Simulation summary

Compound & System & Functional & Remark & Result \\
\hline
shorted MIM structure with cobalt-terminated CoAl(001) plates and a (001)-oriented P4mm BaTiO$_3$ insulator & ferroelectric thickness 17 cation layers, BaO terminal planes, CsCl-structure CoAl contacts strained to match the film, ideally abrupt interfaces, one domain & r²SCAN+rVV10 & not checked against measurements; sensitive to spin; carriers spilled into the film in r2SCAN+rVV10, so barriers and fields reflect a pinned band edge, not the interface & out-of-plane electric field E$_z$ inside the film (negative if antiparallel to P) -2.4 MV/cm \\
the aqueous equilibrium [Co(H2O)6]²⁺ + C3H5NO2S²⁻ ⇌ [Co(C3H5NO2S)(H2O)3] + 3 H2O & ligand, in any protonation state: L-cysteinate & r²SCAN-D4/SMD//B3LYP-D4 with 12 explicit outer waters & the same calculation in ωB97M-V/SMD missed its lab check; the method's mean absolute error on like measurements is 1.9 log units & decadic logarithm of the complexation constant at 25 °C 13.4 \\
diamond cubic Si & H$_{i}$-C$_{Si}$ complex, overall spin moment 0 μB when the defect charge is +1, 1 μB when it is 0 & DFT (r2SCAN) & one charge would lose its carrier to a band; such barriers missed their lab check, and real ones can be far lower & classical activation energy for hole capture at charge 0, from the CC diagram 0.03 eV; Marcus barrier for valence-band hole capture by the 0 charge state 0.03 eV \\
O* on clean Cu(100) & adsorbate loading of 0.99 per nm² & r²SCAN+rVV10 & - & slab deformation energy 0.11 eV; ΔE$_{int}$ of the deformed adsorbate and slab -5.32 eV; nonlocal dispersion contribution to the adsorption energy -0.10 eV; ZPE change on adsorption 0.07 eV; highest adsorbate harmonic frequency 393 1/cm \\
the gas-phase abstraction WBr5 + SiH3 → WBr4 + SiH3Br & - & ωB97M-V//ωB97X-D3(BJ) & this method missed its lab check on transition metals' reaction enthalpies; strong spin-orbit coupling is left out & reaction enthalpy ΔH$_r$ (298 K) -225.2 kJ/mol; molar Gibbs energy change on reaction at 100 °C and a pressure of 1 bar -223.7 kJ/mol; molar Gibbs energy change on reaction at 200 °C and a pressure of 1 bar -222.8 kJ/mol; molar Gibbs energy change on reaction at 300 °C and a pressure of 1 bar -221.7 kJ/mol; molar Gibbs energy change on reaction at 400 °C and a pressure of 1 bar -220.4 kJ/mol \\
gas-phase dissociative ionization e⁻ + RhCp(CO)(PH3) → Rh(CO)(PH3) + Cp⁺ + 2 e⁻ & - & r²SCAN-D4//ωB97X-D3(BJ) & not checked against measurements & minimum energy thermochemically required for the reaction at 0 K 11.86 eV \\
amorphous gallium zinc oxide with an atomic Ga:Zn ratio of 5:1 & Ga atom (bonded to 4 O; 3.89 Å from the defect) at interstitial H (charge -1; as H on metal; nearest metals Ga at 1.7 Å, Ga at 2.0 Å, Ga at 2.5 Å, Zn at 2.9 Å and Ga at 3.1 Å) & LAK on r²SCAN geometries & such values missed their lab check; a learned potential made the glass; usually not the lowest form at this charge & C_Q (e²qQ/h) of ⁷¹Ga -20.9 MHz \\
gas-phase reaction TeCl(NHMe) → TeCl + NHMe & - & a collision-limit estimate on r²SCAN-D4//PBE0-D3(BJ) & not checked against measurements; spin-orbit coupling is treated only roughly & log10 of the upper-bound first-order rate constant (s⁻¹) in the high-pressure limit at 200 °C -4.1; log10 of the upper-bound first-order rate constant (s⁻¹) in the high-pressure limit at 300 °C -0.3; log10 of the upper-bound first-order rate constant (s⁻¹) in the high-pressure limit at 400 °C 2.4 \\